Calculated properties

Task: estimate the r2SCAN, from the optical spectrum result for cubic ordered W0.875Mo0.125 [Im-3m].
Answer: intraband plasma energy ħω_p 7.44 eV

Task: estimate the r2SCAN, from the optical spectrum result for NaCl-type ErAs.
Answer: intraband plasma energy ħω_p 2.03 eV

Task: estimate the r2SCAN, from the optical spectrum result for monoclinic CuTa2Te4 [Pm].
Answer: intraband plasma energy ħω_p 2.25 eV